A neutral Al antisite on the As site (Al(As)) in trigonal Ga2AlAsSb2 (space group P3m1) (24-atom cell) was studied in DFT-r2SCAN, where its average displacement of first-nearest-neighbor atoms away from the defect site equals -0.004 Å and its maximum atomic displacement in the host lattice equals 0.074 Å.

A neutral Ge monovacancy (V(Ge)) in tetragonal PdNiGe (space group P4/nmm) (24-atom cell) was studied in DFT-PBEsol, where its average displacement of first-nearest-neighbor atoms away from the defect site equals -0.056 Å and its maximum atomic displacement in the host lattice equals 0.063 Å.

Within DFT-r2SCAN, a neutral Ca monovacancy (V(Ca)) in anhydrite (CaSO4) (48-atom cell) is found to have an average displacement of first-nearest-neighbor atoms away from the defect site of 0.083 Å and a maximum atomic displacement in the host lattice of 0.155 Å.

Within DFT-PBEsol, a neutral Se monovacancy (V(Se)) in cubic Pb4SeS3 (space group Pm-3m) (32-atom cell) is found to have an average displacement of first-nearest-neighbor atoms away from the defect site of -0.114 Å and a maximum atomic displacement in the host lattice of 0.114 Å.